Calculated properties

1. La2Co2GaC in Immm: r²SCAN worst-axis ρ0λ 31.7 ×10⁻¹⁶ Ω m²
2. rhombohedral Nd₇AsBr₁₂ in R-3: r2SCAN+rVV10 Br 4p PDOS per atom integrated over occupied states 5.3, barycentre of the filled part of the Br 4p band referenced to the Fermi energy -5.10 eV
3. monoclinic (VO)₂(SeO₃)₂·5H₂O in C2/c: HSE calculated min. direct gap 3.82 eV
4. monoclinic Sr₃CePu₂N₆ in C2/m: r²SCAN ΔHf -1.34 eV/atom
5. K2BaPu3O12 in P-1: HSE calculated min. direct gap 2.78 eV
6. orthorhombic Ba₂OI₂ in Ibam: r2SCAN+rVV10 electron DOS effective mass 0.54 m_0, 300 K effective density of conduction-band states NC 1e+19 cm⁻³, energy separation to the next conduction band 1.01 eV, hole effective mass 2.2 m_0, mdh* 3.4 m_0, valence band effective density of states Nv at 300 K 1.6e+20 cm⁻³
7. tetragonal LaRu₄B₄ in P4₂/n: r²SCAN Vzz at the La nucleus 16.5 ×10²¹ V/m², asymmetry parameter η of the La EFG tensor 0.00, unsigned quadrupole coupling constant (QCC) of La 82.4 MHz, highest NQR transition frequency for La 17.7 MHz, Vzz at the Ru nucleus 6.77 ×10²¹ V/m², asymmetry parameter η of the Ru EFG tensor 0.54
8. MgTiN2 in I41/amd: GW (G0W0 from HSE06) calculated min. direct gap 0.94 eV, QP renormalization factor Z_VBM 0.77, Z_CBM 0.78
9. hexagonal SrIr₆Si₄ in P-6m2: r²SCAN (remark: metallic, and in good metals electrons carry most of the heat) ratio of bulk to shear moduli (K/G) 2.13, longitudinal acoustic velocity 5.34 km/s, transverse speed of sound 2.87 km/s, average sound velocity 3.21 km/s, ΘD 388 K, κ_min 1.0 W m⁻¹ K⁻¹
10. GdScO3 in P63/mmc: r²SCAN electron DOS effective mass 4.2 m_0, 300 K effective density of conduction-band states NC 2.1e+20 cm⁻³, energy difference from the first conduction band to the next with the same spin 0.00 eV, hole effective mass 2.1 m_0, mdh* 3.4 m_0, valence band effective density of states Nv at 300 K 1.6e+20 cm⁻³
11. MgAu14Ge in Amm2: r²SCAN worst-axis ρ0λ 14.7 ×10⁻¹⁶ Ω m²
12. tetragonal Ti₂RuPdSb₂ in I-42d: r²SCAN electron effective mass in the ab plane 1.3 m_0, electron effective mass along c 2.2 m_0
13. orthorhombic U₂Co₃Al₉ in Cmcm: r²SCAN U 6d PDOS per atom integrated over occupied states 3.4, barycentre of the filled part of the U 6d band referenced to the Fermi energy -2.74 eV, U 5f PDOS per atom integrated over occupied states 2.8, barycentre of the filled part of the U 5f band referenced to the Fermi energy -0.69 eV, Co 3d PDOS per atom integrated over occupied states 8.0, barycentre of the filled part of the Co 3d band referenced to the Fermi energy -1.62 eV
14. orthorhombic La₃Rh₄Ga₂Si₂ in Immm: r²SCAN compression modulus 113 GPa
15. orthorhombic Ca₂MgZn in Cmcm: r²SCAN unsigned quadrupole coupling constant (QCC) of Mg 4.40 MHz, highest NQR transition frequency for Mg 1.27 MHz, Vzz at the Zn nucleus -0.74 ×10²¹ V/m², asymmetry parameter η of the Zn EFG tensor 0.91, unsigned quadrupole coupling constant (QCC) of Zn 2.19 MHz, highest NQR transition frequency for Zn 0.588 MHz
16. tetragonal Sc₄ZrIn₅ in P4/mmm: r²SCAN avg. Bader charge (Sc) 1.25 e, avg. Bader charge (Zr) 0.87 e, avg. Bader charge (In) -1.17 e
17. tetragonal Fe₂PdPt₉ in P4/mmm: r²SCAN magnetization M 0.84 μB/atom
18. monoclinic Th₂Mn₂Ge₂C in C2/m: r²SCAN volume per atom 19.0 Å³/atom
19. orthorhombic MgCoGe₂ in Cmcm: r²SCAN unsigned quadrupole coupling constant (QCC) of Co 5.87 MHz, highest NQR transition frequency for Co 1.26 MHz, Vzz at the Ge nucleus 10.5 ×10²¹ V/m², asymmetry parameter η of the Ge EFG tensor 0.20, unsigned quadrupole coupling constant (QCC) of Ge 49.5 MHz, highest NQR transition frequency for Ge 8.23 MHz
20. orthorhombic ScSAt in Pmmn: r2SCAN+rVV10 average electron effective mass 1.60 m_0
21. BaSrFe2O6 in P4/mmm: r2SCAN+U unscreened Drude ħω_p 3.26 eV, position of the lowest plasmon resonance 4.11 eV, spectral width of the transmission window above the plasmon 0.00 eV, solar absorptance of an opaque sample 64 %, visible transmittance T_vis at a film thickness of 10 nm 56 %, width of the hyperbolic region 0.00 eV
22. trigonal LaZnAlGe₂ in P3m1: r²SCAN La 5d PDOS per atom integrated over occupied states 2.1, barycentre of the filled part of the La 5d band referenced to the Fermi energy -2.80 eV, La 4f PDOS per atom integrated over occupied states 0.2, barycentre of the filled part of the La 4f band referenced to the Fermi energy -1.64 eV, Zn 3d PDOS per atom integrated over occupied states 10, barycentre of the filled part of the Zn 3d band referenced to the Fermi energy -7.53 eV
23. C24H12 in P21/c: r2SCAN+rVV10 distance to the convex hull 115 meV per atom, atomisation energy per atom 5.91 eV/atom, density 1.47 g/cm³
24. monoclinic K₂OsBr₂Cl₄ in C2/m: r2SCAN+rVV10 effective mass of electrons along the crystallographic b axis 5.0 m_0, electron m* at 9° relative to the a–b plane normal 6.7 m_0, effective mass of electrons at an angle of 9° to the crystallographic a axis 19 m_0
25. tetragonal PtZnGa in P4₂/mmc: r²SCAN worst-axis ρ0λ 10.6 ×10⁻¹⁶ Ω m²
26. monoclinic Li₂MnHf₂Se₆ in C2/m: r²SCAN hole effective mass along the b axis 1.5 m_0, effective hole mass along a direction tilted 11° from the normal to the b–c plane 1.9 m_0, hole effective mass mh* at 11° from [001] 7.1 m_0
27. monoclinic MgMn₂Ge₄O₁₂ in C2: r2SCAN+U average electron effective mass 1.20 m_0
28. rhombohedral LaNi₂Si in R-3m: r²SCAN Ni–Si nearest-neighbor distance 2.35 Å, La–Ni nearest-neighbor distance 2.99 Å
29. orthorhombic TaZnAl₄ in Pmmm: r²SCAN interband ε2 at 0.5 eV 22, interband ε2 at 0.75 eV 33, interband ε2 at 1 eV 43, interband ε2 at 1.25 eV 35, interband ε2 at 1.5 eV 32, interband ε2 at 2 eV 35
30. triclinic Au₇Sn₅ in P-1: r²SCAN calculated energy gap 0.00 eV
31. triclinic BaSr₂Si₃O₉ in P-1: r²SCAN stiffness coefficient c24 7.8 GPa, stiffness coefficient c25 -2.1 GPa, stiffness coefficient c26 -5.5 GPa, stiffness coefficient c34 9.3 GPa, stiffness coefficient c35 -2.4 GPa, stiffness coefficient c36 -1.1 GPa
32. monoclinic U₂O₅ in C2/c: r2SCAN+U U–O nearest-neighbor distance 1.95 Å